Simulation summary

We ran r2SCAN+rVV10 with HSE06 band edges on Fd-3m LiZn(100) on Pmc21 AlGaN2(010) [wurtzite (10-10)] (remark: this method failed a lab check: a barrier's change between two metals on one substrate) and found that its n-type barrier height is 2.10 eV and its p-type barrier height is 2.29 eV. When a film of Fe(100) on LiF(100) is calculated with r2SCAN+rVV10 with HSE06 band edges (remark: this method failed a lab check: a barrier's change between two metals on one substrate), the n-type barrier height is 4.44 eV and the p-type barrier height is 7.41 eV. When a film of fcc Co(110) on Si2CN4(100) is calculated with r2SCAN+rVV10 with HSE06 band edges (remark: this method failed a lab check: a barrier's change between two metals on one substrate), the n-type barrier height is 2.93 eV and the p-type barrier height is 2.84 eV. When P63/mmc Zr(10-10) on Fm-3m MgO(100), fit 2 is calculated with r2SCAN+rVV10 with HSE06 band edges (remark: this method failed a lab check: a barrier's change between two metals on one substrate), the n-type barrier height is 1.95 eV and the p-type barrier height is 4.75 eV. We ran r2SCAN+rVV10 with HSE06 band edges on a film of ZrTe2(0001) on HgF2(111), fit 2 (remark: this method failed a lab check: a barrier's change between two metals on one substrate) and found that its n-type barrier height is 0.105 eV and its p-type barrier height is 2.38 eV. We ran r2SCAN with HSE06 band edges on the Pt2Ge–Si(100) interface and found that its n-type barrier height is 0.673 eV and its p-type barrier height is 0.446 eV. When a film of MgCu2(100) on NaCl(100) is calculated with r2SCAN+rVV10 with HSE06 band edges (remark: this method failed a lab check: a barrier's change between two metals on one substrate), the n-type barrier height is 2.04 eV and the p-type barrier height is 4.64 eV. When a film of Ir(111) on CaO(100) is calculated with r2SCAN+rVV10 with HSE06 band edges (remark: this method failed a lab check: a barrier's change between two metals on one substrate), the n-type barrier height is 2.81 eV and the p-type barrier height is 2.50 eV. We ran r2SCAN+rVV10 with HSE06 band edges on the Pb(111)/Sr2TiO4(001) interface and found that its n-type barrier height is 0.904 eV. We ran r2SCAN+rVV10 with HSE06 band edges on the Ti(0001)/Sr-ended SrHfO3(101) interface and found that its n-type barrier height is 1.27 eV. When the Ir(001)/corundum-structured In2O3(01−12) interface is calculated with r2SCAN+rVV10 with HSE06 band edges, the n-type barrier height is -0.0457 eV. When Fm-3m Ag(100) on C2/c Y2SiO5(10-1) is calculated with r2SCAN+rVV10 with HSE06 band edges (remark: this method failed a lab check: a barrier's change between two metals on one substrate), the n-type barrier height is 2.62 eV and the p-type barrier height is 3.94 eV.